Calculated properties

[PBE+D3(BJ)] W2Mo2S5Te3 in Cm (remark: doubtful): m_e* = 0.63 m₀
[AM05] Ni4AuCuSn2 in R-3m, #166 (remark: doubtful: it includes the strain energy of another functional's geometry): enthalpy of formation = -0.11 eV/atom
[DFT-PBEsol] Hg2Zn3S5 in R3m, #160, (11-20) face, 5.9 Å slab: specific surface energy = 0.35 J m⁻²
[DFT (r2SCAN)] FeCoNi in P3m1, #156: density of electronic states g(E) within roughly 0.4 eV on either side of the Fermi level = 0.929 states/eV per atom, spin polarisation of the electronic states near the Fermi level = -71.99 %, largest single-site spin moment (m_max) = 2.754 μB
[PET-OMAD-S (machine-learned potential)] AuInSe2 in R3m, #160 (remark: without LO-TO splitting): highest optical phonon frequency at Γ = 211 cm^-1
[DFT-PBE] Ga2AlAs2Sb in P3m1, #156, iron incorporated on the gallium sublattice (Fe(Ga)) (next to 1 As and 3 Sb), substitution level 1/8 (remark: doubtful: the moment doesn't fit the electron count, so bands are partly filled on this k-mesh): calculated E_LUMO − E_HOMO = 0.000 eV
[DFT-PBE] ilmenite-type ZnGeO3: density = 5.970 g/cm3, mean nearest-neighbour distance = 1.926 Å, a = 5.045 Å, cell parameter along the c axis = 14.08 Å, average distance from Ge to its 6 nearest neighbors = 1.932 Å [measured: a = 4.957, c = 13.86 Å (ilmenite type, high-pressure phase)]
[DFT-PBEsol] rocksalt GeC in Fm-3m, #225, (001) face, 8.7 Å slab: WF = 4.51 eV
[DFT-PBE] Ga2ScN3 in P63mc, #186, cadmium incorporated on the gallium sublattice (Cd(Ga)) (site 1 of 2), dopant: Cd, 25%: net magnetic moment of the simulation cell (spin only) = 1 μB, largest single-site spin moment (m_max) = 0.650 μB
[RPBE] BeGeAs2 in R3m, #160: density of electronic states g(E) within roughly 0.2 eV on either side of the Fermi level = 0.050 states/eV per atom
[DFT-PBEsol] In4Te3 in R-3m, #166, lead incorporated on the indium sublattice (Pb(In)) (next to 6 Te), substitution level 1/16: energy of substitution = -0.12 eV
[DFT (r2SCAN)] VSi2, (0001)-oriented film, thickness of about 8 Å, with substitution of the outermost V by Ta (remark: doubtful): WF = 3.83 eV
[PBE+D3(BJ)] GaAl3PAs3 in Cm, #8, (010) face, 10.0 Å slab (remark: doubtful: it includes the strain energy of another functional's geometry): specific surface energy = 0.96 J m⁻²
[PET-MAD-S 1.6 (machine-learned potential)] ZrSSe in P-6m2, #187, neutral zirconium vacancy (V(Zr)) (next to 6 S), 24-atom simulation cell, with respect to the elemental phases (remark: doubtful: it includes the strain energy of another functional's geometry): E_f = 6.71 eV
[DFT-PBE] LiPbOI in C2/m, #12, (010) face, 6.1 Å slab: EA = 2.81 eV
[DFT-PBE] Nb2AlC MAX phase, (10-10) face, 10.8 Å slab: WF = 4.02 eV
[PET-OMAD-S (machine-learned potential)] Si2CGe in R3m, #160, (11-20) face, 10.0 Å slab (remark: doubtful: the cell, or its vacuum, may be too small for this result): specific surface energy = 0.57 J m⁻²
[MACE-MPA-0 (machine-learned potential)] AgSi4 in Fmmm (remark: doubtful: it relaxed to a cell whose proportions differ from the given one's by over 8%): cell volume per atom = 18.0 Å3/atom
[DFT (r2SCAN)] body-centered tetragonal ZnO, neutral copper interstitial defect (Cu(i)), 32-atom simulation cell, with respect to the elemental phases: E_f = 2.69 eV
[HSE06@PBE] Ga3AlN4 in P3m1, #156, neutral antisite gallium on the aluminum sublattice (Ga(Al)), 32-atom supercell: calculated largest gap near E_F = 3.376 eV, calculated E_LUMO − E_HOMO = 3.376 eV [measured: Al0.25Ga0.75N (alloy, amorphous): optical gap = 4.1 eV (film, from transmission cutoff near 300 nm, UV-visible transmission)]
[PET-OMat-S (machine-learned potential)] RuPt2NiAl4 in Pmmm, #47: G_VRH = 62.78 GPa, Hill Young's modulus E_H = 168.9 GPa, ν_VRH = 0.345, v_L (polycrystal) = 5.160 km/s, polycrystalline shear wave velocity = 2.510 km/s, θ_D from the mean sound velocity = 350.9 K
[MACE-MPA-0 (machine-learned potential)] NiAgIn4 in I422, #97: elastic constant C44 = 10.37 GPa
[DFT (LDA)] Au, (001) face, 10.2 Å slab: calculated energy gap = 0.00 eV [measured: bulk Au (Fm-3m): band gap = 0 eV (a metal, no gap)]
[DFT (LDA)] NbSiC2 in P63mc, #186: lowest zone-centre optic mode frequency (negative when imaginary) = 83.36 cm^-1